Calculated properties

An O atom (bonded to 1 In, 1 Ga and 2 Zn at 1.89 to 2.23 Å) in amorphous InGaZnO4 generated with a cooling rate of 3 K/ps (melt-quench model no. 1, without defects) was studied in r²SCAN with semicore states (remark: such values missed their lab check; a learned potential made the glass), where its electric quadrupole coupling constant C_Q of the O-17 nucleus equals -2.03 MHz.

the elementary step SiCl2CH3* + * → SiClCH3* + Cl* on NiSi2(111) with Si termination was studied in RPBE//rev-vdW-DF2, where its Ea from the adsorbed reactant equals 1.05 eV.

A Cl atom (bonded to Si, and to Ti of the surface; one of 2 alike) of intact adsorbed SiH2Cl2 on bare TiN (100) substrate (adsorption density 0.86 nm⁻²) was studied in PBEsol ΔSCF on r²SCAN+rVV10 geometries (remark: not checked against measurements; at best metastable, as a reacted form is lower), where its Cl 2p3/2 XPS chemical shift referenced to Cl bonded to Si in the free SiH2Cl2 molecule after addition of the adsorbate-free surface's work function equals -3.77 eV.

Within rev-vdW-DF2, cyclo[CCCCHCHCH] adsorbed on Si/Ti-terminated C54-TiSi2(131) (axes a < b < c) is found to have a net atoms-in-molecules (AIM) charge of the adsorbate of -1.98 e, an adsorption-induced work function shift Δφ for a surface area of 1.11 nm² per adsorbate of -0.13 eV and a largest harmonic frequency of the adsorbed species of 3077 cm^-1.

Within LC-ωPBE-D3(BJ)/SMD//B3LYP-D4 with no outer waters, the formation of [Fe(C3H4N2)(OH)(H2O)4]²⁺ from [Fe(H2O)6]³⁺ and C3H3N2⁻ in aqueous solution with release of H2O (ligand, in any protonation state: imidazole) (remark: the same calculation in ωB97M-V/SMD missed its lab check; the method's mean absolute error on like measurements is 8.8 log units) is found to have a lg K for complex formation at 25 °C of 33.0.

The O self-interstitial in monoclinic zirconia (charge -1, spin 1/2, about C1 symmetry, nucleus: Zr with 8 O at 2.08 to 2.33 Å, 2.11 Å from the atom with the most spin) was studied in DD-PBE0 on HSE06 geometries (remark: this charge is never the stable one), where its ⁹¹Zr quadrupole coupling constant CQ equals 25.3 MHz and its spin density integrated over the atom's Voronoi cell equals -0.017 electrons.

Dissolved Sn in CuAl2 [I4/mcm] (rich limits set by the pure elements or spontaneous vacancies, ignoring other compounds) was studied in RPBE on r²SCAN geometries (remark: the same calculation in r2SCAN missed its lab check; this route is in doubt), where its Cu-rich equilibrium activation enthalpy of diffusion via V_Al, with its most stable site as the zero of energy equals 1.53 eV and its equilibrium activation energy for diffusion by the Al vacancy mechanism, relative to its most stable site (Al-rich limit) equals 1.76 eV.

gaseous Mg(OEt)2⁺ (doublet, cation of: diethoxomagnesium) was studied in ωB97X-D3(BJ), where its vibrational zero-point energy equals 3.723 eV.